First-principles data

LAK on r2SCAN geometries gives an O atom (bonded to 1 Ga and 3 Zn; 3.72 Å from the defect) at an O vacancy holding two H (charge 0; as two H on metals; the missing O was bonded to 1 Ga and 3 Zn; nearest metals Ga at 1.7 Å, Zn at 2.2 Å, Zn at 2.4 Å, Zn at 2.5 Å and Zn at 3.3 Å) in amorphous gallium zinc oxide with an atomic Ga:Zn ratio of 1:2 (remark: such values missed their lab check; a learned potential made the glass; includes a lasting rearrangement of the glass) a ¹⁷O QCC (C_Q) of -2.38 MHz.
r2SCAN gives an O atom (bonded to 2 In and 2 Zn; 3.20 Å from the defect) at an O vacancy (charge 0; the missing O was bonded to 2 In and 2 Zn; nearest metals In at 1.4 Å, Zn at 1.7 Å, In at 2.6 Å, Zn at 2.7 Å and Zn at 3.0 Å) in amorphous indium zinc oxide with an atomic In:Zn ratio of 1:1 (remark: such values missed their lab check; a learned potential made the glass; it may ionize in a larger cell) a ¹⁷O QCC (C_Q) of -2.53 MHz and a ηQ of 0.88.
LAK on r2SCAN geometries gives an O atom (bonded to 3 Ga; to 2 Ga without the defect; 2.51 Å from the defect) at an O vacancy (charge 0; the missing O was bonded to 3 Ga and 1 Zn; nearest metals Ga at 1.6 Å, Ga at 1.8 Å, Ga at 2.1 Å, Zn at 2.7 Å and Ga at 3.5 Å) in amorphous gallium zinc oxide with an atomic Ga:Zn ratio of 5:1 (remark: such values missed their lab check; a learned potential made the glass) a ¹⁷O QCC (C_Q) of -4.37 MHz.
HSE06 on r2SCAN geometries gives an O atom (bonded to 4 In; 3.97 Å from the defect) at interstitial H (charge -1; as a hydroxyl; nearest metals In at 2.4 Å, In at 2.6 Å, In at 2.6 Å, In at 2.9 Å and In at 2.9 Å) in amorphous In2O3 (remark: such values missed their lab check; a learned potential made the glass; it may ionize in a larger cell; metals trap two of the electrons, and in HSE06 such forms are almost never as stable as charge +1; includes a lasting rearrangement of the glass; the sign means little, as η is near 1) a ¹⁷O QCC (C_Q) of -1.60 MHz.
HSE06 on r2SCAN geometries predicts that an O atom (bonded to 2 Ga and 2 Zn at 1.84 to 2.20 Å) in amorphous gallium zinc oxide with an atomic Ga:Zn ratio of 1:1 (sample 7, generated by quenching, no defect introduced) (remark: such values missed their lab check; a learned potential made the glass; the sign means little, as η is near 1) has a ¹⁷O QCC (C_Q) of -2.98 MHz.
HSE06 on r2SCAN geometries predicts that an O atom (bonded to 1 In, 1 Ga and 1 Zn; 3.66 Å from the defect) at an O vacancy holding one H (charge -1; as H on metal; the missing O was bonded to 3 In; nearest metals In at 1.9 Å, In at 2.0 Å, In at 2.4 Å, In at 3.0 Å and Ga at 3.5 Å) in amorphous In-Ga-Zn-O (In:Ga:Zn = 3:2:1) (remark: such values missed their lab check; a learned potential made the glass; metals trap two of the electrons, and in HSE06 such forms are almost never as stable as charge +1) has a ¹⁷O QCC (C_Q) of 6.20 MHz.
r2SCAN predicts that an O atom (bonded to 1 In and 2 Ga at 1.83 to 2.06 Å) in amorphous In-Ga-Zn oxide (In:Ga:Zn = 2:3:1) (defect-free, quenched sample 3) (remark: such values missed their lab check; a learned potential made the glass) has a ¹⁷O QCC (C_Q) of 5.20 MHz and a ηQ of 0.49.
LAK on r2SCAN geometries predicts that an O atom (bonded to 2 Ga and 2 Zn; 3.65 Å from the defect) at an O vacancy with one H 3.0 Å away (charge -1; as H on metal; the missing O was bonded to 1 In and 2 Zn; the metals nearest to the vacant site are In at 1.5 Å, Zn at 1.7 Å, Zn at 2.6 Å, Ga at 3.1 Å and Zn at 3.1 Å) in amorphous In-Ga-Zn oxide (In:Ga:Zn = 1:1:4) (remark: such values missed their lab check; a learned potential made the glass; metals trap two of the electrons, and in HSE06 such forms are almost never as stable as charge +1) has a ¹⁷O QCC (C_Q) of -3.30 MHz.
HSE06 on r2SCAN geometries predicts that an O atom (bonded to 1 In and 3 Zn; 3.44 Å from the defect) at an O vacancy with one H 2.6 Å away (charge -1; as H on metal; the missing O was bonded to 3 In and 1 Zn; the metals nearest to the vacant site are In at 1.8 Å, Zn at 2.3 Å, In at 2.3 Å, In at 2.6 Å and Zn at 2.8 Å) in amorphous In-Ga-Zn-O (In:Ga:Zn = 2:1:3) (remark: such values missed their lab check; a learned potential made the glass; it may ionize in a larger cell; metals trap two of the electrons, and in HSE06 such forms are almost never as stable as charge +1) has a ¹⁷O QCC (C_Q) of 2.65 MHz.
HSE06 on r2SCAN geometries gives an O atom (bonded to 4 In at 2.09 to 2.60 Å) in amorphous In-Ga-Zn-O (In:Ga:Zn = 10:1:1) (sample 6, generated by quenching, no defect introduced) (remark: such values missed their lab check; a learned potential made the glass) a ¹⁷O QCC (C_Q) of -2.39 MHz.
LAK on r2SCAN geometries predicts that an O atom (bonded to 1 In and 2 Ga; 3.05 Å from the defect) at an O vacancy (charge 0; the missing O was bonded to 1 In and 2 Ga; nearest metals In at 1.6 Å, Ga at 1.7 Å, Ga at 2.4 Å, Ga at 3.2 Å and Ga at 3.7 Å) in amorphous indium gallium oxide with an atomic In:Ga ratio of 1:2 (remark: such values missed their lab check; a learned potential made the glass) has a ¹⁷O QCC (C_Q) of 5.52 MHz.
r2SCAN predicts that an O atom (bonded to 4 In; 3.28 Å from the defect) at an O vacancy (charge +2; the missing O was bonded to 2 In and 1 Ga; nearest metals Ga at 2.0 Å, In at 2.2 Å, In at 2.6 Å, In at 3.0 Å and Ga at 3.4 Å) in amorphous indium gallium oxide with an atomic In:Ga ratio of 2:1 (remark: such values missed their lab check; a learned potential made the glass) has a ¹⁷O QCC (C_Q) of 2.13 MHz and a ηQ of 0.29.
LAK on r2SCAN geometries predicts that an O atom (bonded to 1 In, 1 Ga and 1 Zn; 3.44 Å from the defect) at an O vacancy holding one H (charge -1; as H on metal; the missing O was bonded to 3 In; nearest metals In at 1.7 Å, In at 1.8 Å, In at 2.2 Å, Zn at 3.1 Å and In at 3.2 Å) in amorphous form of InGaZnO4 (remark: such values missed their lab check; a learned potential made the glass; it may ionize in a larger cell; metals trap two of the electrons, and in HSE06 such forms are almost never as stable as charge +1) has a ¹⁷O QCC (C_Q) of 4.46 MHz.
r2SCAN predicts that an O atom (bonded to 2 Ga and 1 Zn at 1.87 to 1.99 Å) in amorphous Ga-Zn oxide (Ga:Zn = 2:1) (defect-free, quenched sample 8) (remark: such values missed their lab check; a learned potential made the glass) has a ¹⁷O QCC (C_Q) of 4.47 MHz and a ηQ of 0.80.
LAK on r2SCAN geometries predicts that an O atom (bonded to 1 In and 3 Ga; to 1 In and 2 Ga without the defect; 3.79 Å from the defect) at an O vacancy with two H 3.9 and 4.1 Å away (charge 0; as two H on metals; the missing O was bonded to 3 Ga; the metals nearest to the vacant site are Ga at 2.1 Å, Ga at 2.1 Å, Ga at 2.8 Å, Ga at 2.9 Å and Ga at 2.9 Å) in amorphous indium gallium oxide with an atomic In:Ga ratio of 1:5 (remark: such values missed their lab check; a learned potential made the glass; includes a lasting rearrangement of the glass) has a ¹⁷O QCC (C_Q) of -2.40 MHz.
LAK on r2SCAN geometries gives an O atom (bonded to 3 In and 1 Zn; 3.16 Å from the defect) at an O vacancy holding two H (charge 0; as two H on metals; the missing O was bonded to 2 In and 2 Zn; nearest metals In at 2.1 Å, Zn at 2.2 Å, Zn at 2.4 Å, In at 2.8 Å and Zn at 3.0 Å) in amorphous indium zinc oxide with an atomic In:Zn ratio of 1:2 (remark: such values missed their lab check; a learned potential made the glass; includes a lasting rearrangement of the glass; the sign means little, as η is near 1) a ¹⁷O QCC (C_Q) of 2.05 MHz.